Calculated properties

compound; symmetry; case; functional; surface energy σ [J/m2]
POBr3; Pnma; (110) surface; r2SCAN+rVV10; 0.14
Ba4P2O; Cmce, No. 64; (110) surface plane; r2SCAN+rVV10; 0.67
TaRh2; Pnma; (001) surface; r2SCAN; 2.41
Ba2Bi; I4/mmm; (001) surface; r2SCAN+rVV10; 0.43